DFT results

Task: estimate the r2SCAN+rVV10 result for NaCuBr₄ (space group P2₁/c).
Answer: hole density-of-states effective mass 3.9 m_0, effective DOS N_v (T = 300 K) 1.9e+20 cm⁻³ and energy separation between the two highest valence bands 0.07 eV

Q: What does r2SCAN meta-GGA give for SrAgAl3 (space group I4mm)?
A: The imaginary part of the interband dielectric function at 3 eV is 17 and the imaginary part of the interband dielectric function at 5 eV is 4.1.

Q: What does r2SCAN meta-GGA give for La₂B₃C₂ (space group P2/m)?
A: The B is 73.4 GPa.

Task: estimate the r2SCAN+rVV10 result for BaTeS₂ (space group Imm2).
Answer: electron effective mass 1.40 m_0

Q: What does r2SCAN+rVV10 give for C₂₈H₂₉NO₅ (space group P1)?
A: The hole mass along an axis tilted 2° from [110] is 5.1 m_0 and the effective mass of holes in the [11̄0] direction is 16 m_0.

Q: What does r2SCAN meta-GGA give for Rh3In2Sn (space group P-3m1)?
A: The net magnetization is 0.1 Bohr magnetons per atom.

Q: What does r2SCAN meta-GGA give for LaMoN₃ (space group Ama2)?
A: The computed band-gap energy is 1.2 eV.

Q: What does r2SCAN meta-GGA give for Fe₂TiSi (space group P4/mmm)?
A: The real part of the relative permittivity at 633 nm is 23 and the ε_2 at 633 nm is 24.

Task: estimate the r2SCAN meta-GGA result for EuZnIO₆ (space group P312).
Answer: V_zz at the Zn nucleus 2.40 ×10²¹ V/m², quadrupole asymmetry parameter for zinc 0.07, Zn quadrupolar coupling magnitude 7.08 MHz, Zn NQR frequency ν_NQR (highest line) 2.12 MHz, V_zz at the I nucleus -0.67 ×10²¹ V/m² and quadrupole asymmetry parameter for iodine 0.71

Q: What does r2SCAN+U give for PaUTi₂O₈ (space group P1)?
A: The V/N is 12 A^3/atom.

Q: What does r2SCAN+rVV10 give for Y₆SbTe₅ (space group C2/m)?
A: The volume-normalized absorption cross section of a small nanosphere in water (400–700 nm) is 17 μm²/μm³ and the volume-normalized absorption cross section of a small nanosphere in water (700–1350 nm) is 25 μm²/μm³.

Task: estimate the r2SCAN meta-GGA result for Co₄AgGa₅ (space group P4/mmm) (remark: metallic, and in good metals electrons carry most of the heat).
Answer: Pugh's ratio B/G 2.51, speed of sound (longitudinal) 4.99 km s⁻¹, transverse sound velocity 2.54 km s⁻¹, mean sound velocity v_m 2.85 km s⁻¹, Debye temperature T_D 364 K and glass limit of κ_lat 1.0 W/mK